First-principles data

Calculations on AgAu3Al4S2Te6 (space group P1) with PBEsol yield an Au–neighbour distance averaged over the 4 closest atoms of 2.782 angstrom.
Calculations on AgAu$_{3}$Cd$_{2}$O$_{8}$ (space group P$\bar{1}$) with HSE06 yield an Au–neighbour distance averaged over the 4 closest atoms of 1.990 angstrom.